First-principles data

Y(C<sub>6</sub>H<sub>5</sub>O<sub>2</sub>)(H<sub>2</sub>O)<sub>6</sub>²⁺ (aq), dodecahedral, singlet, ligand bound by 1 phenolic O and 1 phenolic OH, protonated at coordinated phenolic O; ligand, in any protonation state: catecholate | B3LYP-D4/C-PCM with 12 explicit outer waters | mean bond length from Y to the ligand's phenolic O 2.308 Å | mean bond length from Y to the ligand's phenolic OH 2.427 Å | average Y–OH₂ bond length 2.427 Å | number of hydrogen bonds accepted from the solute by outer-shell water molecules 12 | count of accepted hydrogen bonds from outer-sphere water 4